DFT-r2SCAN predicts that Mo2Mn3Ge3 (P63/mcm, #193) has a magnetic moment per atom of 1.36 μ_B/atom.

DFT-r2SCAN gives molybdenum difluoride dioxide (MoO2F2) (R3c, #161) a magnetic moment per atom of 0.00 μ_B/atom.

DFT-r2SCAN predicts that AuO (I41/a, #88) has a magnetic moment per atom of 0.00 μ_B/atom.

DFT-r2SCAN gives MnCrNbO6 (P312, #149) a magnetic moment per atom of 0.00 μ_B/atom.

DFT-r2SCAN gives GaAlP2 (I-42d) a magnetic moment per atom of 0.00 μ_B/atom.

DFT-r2SCAN gives Ni5Cu3Be4ZnAl (P4mm) a magnetic moment per atom of 0.00 μ_B/atom.

DFT-r2SCAN gives Mn2Si13C11N4 (Cmc21, #36) a magnetic moment per atom of 0.00 μ_B/atom.

DFT-r2SCAN gives ScW2N4 (Pnnm, #58) a magnetic moment per atom of 0.00 μ_B/atom.

DFT-r2SCAN predicts that ZnGa2SnP4 (Pmn21, #31) has a magnetic moment per atom of 0.00 μ_B/atom.

DFT-r2SCAN predicts that GePO3N (P1) has a magnetic moment per atom of 0.00 μ_B/atom.

DFT-r2SCAN gives HfB2O5 (P-1) a magnetic moment per atom of 0.00 μ_B/atom.

r2SCAN+rVV10 gives TbIr4B4 (P42/n, #86) (remark: 4f moments left out) a magnetic moment per atom of 0.00 μ_B/atom.

DFT-r2SCAN gives trititanium pentoxide (Ti3O5) (C2/m, #12) a magnetic moment per atom of 0.00 μ_B/atom.

DFT-r2SCAN predicts that ScAl7N8 (Pm) has a magnetic moment per atom of 0.00 μ_B/atom.

DFT-r2SCAN gives iron diantimonide (FeSb2) (Pnnm, #58) a magnetic moment per atom of 0.00 μ_B/atom.

DFT-PBEsol gives Sc4TiN5 (I4/m) a magnetic moment per atom of 0.00 μ_B/atom.

r2SCAN+rVV10 predicts that ordered Cs0.5K0.5I (P4/nmm, #129) has a magnetic moment per atom of 0.00 μ_B/atom.

HSEsol gives Sr3Pb2Ti6SnO18 (Amm2, #38) a magnetic moment per atom of 0.00 μ_B/atom.

DFT-r2SCAN gives CuAlS2 (P-42c) a magnetic moment per atom of 0.00 μ_B/atom.

DFT-HSE06 predicts that Sr2LuTaS6 (P21/c, #14) has a magnetic moment per atom of 0.00 μ_B/atom.

r2SCAN+D4 predicts that NbGeSiP4 (R3m, #160) (remark: the magnetic order is undecided) has a magnetic moment per atom of 0.09 μ_B/atom.

DFT-r2SCAN predicts that silicon phosphide (SiP) (P-3m1, #164) has a magnetic moment per atom of 0.00 μ_B/atom.

r2SCAN+rVV10 gives Ta3S2 (Aem2, #39) a magnetic moment per atom of 0.00 μ_B/atom.

DFT-r2SCAN predicts that ordered CdTe0.75S0.25 (P3m1, #156) has a magnetic moment per atom of 0.00 μ_B/atom.